Calculated properties

- BiNi6Sn7 in No. 6, point defect Ga_Sn (site 5 of 7), site fraction 1/14: HSE06 substitution energy 0.05 eV
- Al2Ga2La in No. 139, point defect Sr_La, site fraction 1/9: PET-MAD-S 1.6 (machine-learned potential) substitution energy 0.60 eV
- Nb5Si3 (pentaniobium trisilicide) in No. 69, point defect Ti_Nb (11-fold site), site fraction 1/20: HSE06 (remark: doubtful: it includes the strain energy of another functional's geometry) substitution energy -0.21 eV
- Ag2Au6Zn3 in No. 12, point defect Hg_Ag, site fraction 1/6: HSE06 substitution energy 0.26 eV
- LaPS in No. 62, point defect Ge_P, site fraction 1/8: PBEsol (remark: doubtful) substitution energy 0.95 eV
- Cd5HgS3Se3 in Cm, In substituting for Cd (site 1 of 5), 1 in 15: TM (remark: doubtful: it includes the strain energy of another functional's geometry) substitution energy 0.58 eV
- B2 ruthenium aluminide, point defect Nb_Al, site fraction 1/16: PBEsol substitution energy -0.17 eV
- Mo3NbSSe7 in No. 156, point defect Cl_S, site fraction 1/4: r2SCAN+rVV10+SOC (remark: doubtful: it includes the strain energy of another functional's geometry) substitution energy 0.70 eV
- Al2As4Sr3 in No. 15, point defect Ni_Al, site fraction 1/8: r2SCAN substitution energy 2.19 eV
- B2 InPd, point defect Bi_Pd, site fraction 1/16: r2SCAN+SOC substitution energy 3.38 eV
- LaPd in Pnma, Au substituting for Pd, 1 in 16: r2SCAN substitution energy -0.10 eV
- AgGaTe2 in I-42d, Li substituting for Ag, 1 in 8: MACE-MPA-0 (machine-learned potential) substitution energy -1.31 eV
- Al3CoPd2 in No. 123, point defect Fe_Co, site fraction 1/4: r2SCAN+rVV10 (remark: doubtful) substitution energy 0.54 eV
- FePd6W in No. 123, point defect Mn_Fe, site fraction 1/4: PBEsol substitution energy -0.74 eV
- Pb3Cd4S5Se2 in P1, Al substituting for Pb (site 3 of 3), 1 in 6: r2SCAN (remark: doubtful: it includes the strain energy of another functional's geometry) substitution energy 0.06 eV
- CdZn2Se3 in I-4m2, Al substituting for Cd, 1 in 5: SevenNet-0+D3(BJ) (machine-learned potential) substitution energy -0.68 eV